PBE0 predicts that InAl2GaSb4 in I-4 (remark: doubtful: it includes the strain energy of another functional's geometry) has an enthalpy of mixing ΔH_mix from the I-42m end members InAl₃Sb₄ and InGa₃Sb₄ of 1.826 meV atom⁻¹.